tetragonal PtPd6Au (space group No. 123) was studied in TM, where its D(E) averaged from about 0.4 eV below to about 0.4 eV above E_F equals 1.563 states/eV per atom.

rhombohedral LaFe (11-20) (space group No. 166) (7.9 Å thick) was studied in r2SCAN meta-GGA, where its net magnetic moment μ equals 0.93 Bohr magnetons per atom.

monoclinic Ca2AgGaN (001) (space group No. 11) (22.1 Å thick) was studied in GGA-PBEsol, where its surface energy σ equals 0.59 J/m^2.

Within MACE-MPA-0 (machine-learned potential), tetragonal Sc3GeN (space group No. 127) is found to have an atomic volume of 16.6 Å³/atom.

The point defect Fe_Ni in Ni3Sn-type Ni3In (1/18 substitution) was studied in r2SCAN meta-GGA (remark: doubtful), where its substitution energy equals 0.09 eV.

Within DFT-LDA, trigonal Mg2MnBr6 (space group No. 162) is found to have a calculated E_g of 1.66 eV.

tetragonal MgPd8 (100) (space group No. 139) (8.2 Å thick) was studied in r2SCAN meta-GGA, where its D(E) averaged from about 0.2 eV below to about 0.2 eV above E_F equals 1.352 states/eV per atom.

Within HSE06 hybrid DFT, rhombohedral ScHf2Rh4Zn (10-10) (space group No. 166) (5.2 Å thick) is found to have a calculated E_g of 0.00 eV.

monoclinic Sc2Ge2Te5 (010) (space group No. 8) (11.7 Å thick) was studied in PET-MAD-S 1.6 (machine-learned potential), where its surface energy σ equals 0.18 J/m^2.

Within GGA-PBEsol, tetragonal Ti2Ni2Ga (100) (space group No. 127) (10.0 Å thick) is found to have an E_vac − E_F of 3.81 eV.

orthorhombic Zr4Nb4BiSb3 (space group No. 38) was studied in PET-OMat-S (machine-learned potential), where its ΔH_f equals -0.42 eV per atom.

monoclinic Sc2Pb3Ge (space group No. 6) was studied in GGA-PBEsol, where its calculated E_g equals 0.00 eV.